Computed values

Zn2SSe in P3m1, +2% biaxial strain in the (0001) plane, other dimensions held
functional: DFT (PBE)
remark: without LO-TO splitting
maximum zone-center phonon frequency (no LO-TO splitting): 276 cm^-1

ScPb₂NbO₆ in Amm2, biaxially strained by +1% in the (100) plane
functional: PET-OMAD-S (machine-learned potential)
strain energy Es: 1.373 meV atom⁻¹
average in-plane stress (tensile positive): 1.547 GPa

CdSnO₃ in R32, biaxially strained by +2% in the (112̄0) plane
functional: MACE-MPA-0 (machine-learned potential)
V/N: 13.6 Å3/atom

Hf3ZrC2N2 in C2/m, +2.4% biaxial strain in the (001) plane, other dimensions held
functional: DFT (PBE)
avg. NN distance rNN: 2.304 Å
minimum distance from Zr to its nearest neighbors: 2.338 Å
distance from Zr to its farthest first-shell neighbor: 2.384 Å